DFT results

Formula  Theory  Remark  Thermodynamic threshold energy at 0 K [eV]
the gas-phase dissociative ionization e⁻ + SiH3(nPr) → SiH2(nPr) + H⁺ + 2 e⁻  ωB97M-V//ωB97X-D3(BJ)  not checked against measurements  17.41